Simulation summary

## Cd4Al6O12Te (space group I-43m)
r2SCAN+rVV10, averaged at 300 K results
average effective mass of holes: 11.28 mₑ

## InScS3 (space group No. 36)
r2SCAN, averaged at 300 K, over all directions results
average effective mass of holes: 0.89 mₑ